compound & space group & system & theory & result \\
\hline
cubic Ca2AlTaO6 & No. 225 & - & RPA@r²SCAN & formation energy -3.32 eV/atom \\
tetragonal RhPt2Cu4Ni & No. 139 & - & r²SCAN & volume per atom 12.7 Å3/atom \\
cubic silicon tetrabromide (SiBr4) & No. 217 & at a pressure of 2 GPa & r²SCAN+D3(BJ) & directionally averaged hole effective mass (harmonic mean) 1.110 mₑ \\
rhombohedral ordered Cd0.75Hg0.25S0.5Te0.5 & No. 160 & - & MACE-MPA-0 (machine-learned potential) & bulk modulus K 39 GPa \\
ScTaCoSi2 & C2/m & - & r²SCAN & D(E) averaged from about 0.2 eV below to about 0.2 eV above EF 0.601 states/eV per atom \\
orthorhombic LaScAl2O6 & No. 44 & +1.6% (001) biaxial strain & PBEsol & directionally averaged hole effective mass (harmonic mean) 1.185 mₑ; E(ε) − E(0) 5.518 meV/atom; mean biaxial stress (tension positive) 5.583 GPa \\
orthorhombic Ti3TaC3 & No. 63 & +0.8% (010) biaxial strain & HSEsol+SOC & computed bandgap 0.00 eV \\
monoclinic Ru2PdNiSiGe3 & No. 8 & - & r²SCAN & formation energy -0.35 eV/atom \\
tetragonal Pr2Ti2O5S2 & No. 139 & - & PBEsol+SOC & magnetic moment 0.35 μB per atom \\
orthorhombic HfZr2N & No. 36 & -1.5% (010) biaxial strain & r²SCAN & volume per atom 17.5 Å3/atom \\
tetragonal MgMnAu4Zn2 & No. 123 & - & PBEsol & magnetic moment 0.50 μB per atom \\
rhombohedral B5AlN4P2 & No. 146 & -1% (0001) biaxial strain & r²SCAN & directionally averaged hole effective mass (harmonic mean) 0.746 mₑ; E(ε) − E(0) 4.057 meV/atom; mean biaxial stress (tension positive) -7.029 GPa \\
orthorhombic PbCu3S2Se2 & No. 42 & - & r²SCAN & formation energy -0.32 eV/atom \\
rhombohedral Ge5Si8C & No. 160 & -1% (0001) biaxial strain & r²SCAN+rVV10 & computed bandgap 0.00 eV \\
orthorhombic MoZr2TiN2 & No. 38 & - & PBEsol & D(E) averaged from about 0.2 eV below to about 0.2 eV above EF 0.580 states/eV per atom \\
orthorhombic strontium orthostannate (Sr2SnO4) & No. 64 & - & PBEsol+D3(BJ) & formation energy -2.74 eV/atom \\